DFT results

Formula  Space group  Functional  Calculated band-gap energy [eV]
W2Pt4Ni3  C2/m, monoclinic  WC  0.00
InAlS2  P-1, triclinic  HSE06 hybrid DFT  1.42